Calculated properties

crystal  case  theory  remark  result
InAs (F-43m) with Cl on 6.25% of the As sites (1.1×10²¹ cm⁻³)  periodic array of neutral dopants, at the undoped r2SCAN+rVV10 lattice, site symmetry mm2, no spin-orbit coupling  TASK on r2SCAN geometries  not checked against measurements; the host is distorted throughout the cell; the conduction band edge is ill-defined  energy of the lowest split conduction-band-edge level in the doped crystal relative to the undoped edge -1.204 eV; spectral weight of the lowest CBM-derived level 18 %; ΔEC on doping, 2nd-lowest sublevel of the split edge 0.425 eV; unfolding weight of the second CBM sublevel in order of increasing energy 62 %
zinc-blende cadmium(II) telluride  O_i diffusion, path: the lowest for long-range travel, charge 0  GGA-PBEsol  a rival form or path lies close; not checked against measurements  lowest eigenvalue of the saddle-point elastic dipole tensor relative to the orientation-averaged ground state (positive for lattice expansion) -2.1 eV; intermediate principal value of the saddle-point elastic dipole tensor relative to the orientation-averaged ground state (positive = expansive) -0.9 eV; largest eigenvalue of ΔPij = Pij(saddle) − ⟨Pij(ground state)⟩ averaged over orientations (positive for lattice expansion) 0.8 eV